Calculated properties

When the (10-10) facet of NiSc7Cl12 [R-3] (Cl termination above Cl, Cl, a half layer of Sc, ScCl, Cl, ScCl and NiSc, from the bulk band edges) is calculated with r2SCAN meta-GGA, the electron affinity is 3.56 eV.
We ran r²SCAN+rVV10 on the (010) facet of ordered CdTe0.75S0.25 [Pmm2] (CdTe termination above CdTe and CdS, from the bulk band edges) and found that its electron affinity is 4.49 eV.
When the (110) facet of FeSi-type ruthenium monosilicide [P213] (Si termination above RuSi, from the bulk band edges) is calculated with r2SCAN meta-GGA, the electron affinity is 4.94 eV.
When the (001) surface of ZnTa2O6 [P42/mnm] (ending in half a plane of ZnO2 over Ta, from the bulk band edges) is calculated with HSE06 hybrid DFT, the electron affinity is 3.26 eV.
We ran HSE06 hybrid DFT on the (20-1) surface of Mg2VN3 [C2/c] (ending in Mg2VN3 over Mg2VN3, from the bulk band edges) and found that its electron affinity is 3.43 eV.
When the (101) surface of Sr3Ti2O5F4 [I4/mmm] (ending in half a plane of Sr over O, from the bulk band edges) is calculated with HSE06 hybrid DFT, the electron affinity is 2.22 eV.
We ran r2SCAN meta-GGA on the (001) facet of Zn3MnSe4 [I-42m] (a half layer of Zn termination above 2 Se, from the bulk band edges) and found that its electron affinity is 3.71 eV.
We ran HSE06 hybrid DFT on the (110) facet of ZnMnAl4Se8 [P-4] (MnAlSe2 (out of ZnMnAl2Se4) termination above Al2Se4, from the bulk band edges) and found that its electron affinity is 3.82 eV.
When the (012) facet of La3CuO6 [P2/m] (O termination above O and LaO, from the bulk band edges) is calculated with r2SCAN meta-GGA, the electron affinity is 4.59 eV.
We ran r²SCAN+rVV10 on the (100) surface of KAgSe [P4/nmm] (ending in half a plane of KAgSe over KAgSe, from the bulk band edges) and found that its electron affinity is 3.20 eV.
We ran r2SCAN meta-GGA on the (010) facet of YCrS3 [Pnma] (a half layer of Cr termination above S, from the bulk band edges) and found that its electron affinity is 4.63 eV.
We ran r2SCAN meta-GGA on the (010) surface of Cd3ZnO4 [Pmn21] (ending in O over CdZnO, from the bulk band edges) and found that its electron affinity is 5.79 eV.
We ran r2SCAN meta-GGA on the (01-11) facet of rubidium hexafluorohafnate(IV) (Rb2HfF6) [P-3m1] (2 F termination above F, from the bulk band edges) and found that its electron affinity is 1.17 eV.
When the (001) surface of Na3AlH6 [P21/c] (ending in H over H and NaAl, from the bulk band edges) is calculated with r2SCAN meta-GGA, the electron affinity is 1.36 eV.
We ran HSE06 hybrid DFT on the (110) facet of HfGe2O6 [C2/c] (O termination above O and Hf, from the bulk band edges) and found that its electron affinity is 2.48 eV.
When the (100) surface of BaC4O4 [I4/mcm] (ending in 2 O over 2 C, from the bulk band edges) is calculated with r2SCAN meta-GGA, the electron affinity is 2.48 eV.